Calculated properties

We ran HSE06 on r2SCAN geometries on an O atom (bonded to 2 Ga and 1 Zn; 2.80 Å from the defect) at an O vacancy holding two H (charge +2; as one H on metal and a hydroxyl; the missing O was bonded to 2 In and 1 Zn; nearest metals In at 2.0 Å, Zn at 2.5 Å, Zn at 2.8 Å, Zn at 3.7 Å and Ga at 4.0 Å) in amorphous InGaZnO4 of low density (4.75 g/cm³) (remark: such values missed their lab check; a learned potential made the glass; includes a lasting rearrangement of the glass) and found that its quadrupole coupling C_Q of ¹⁷O is 4.19 MHz.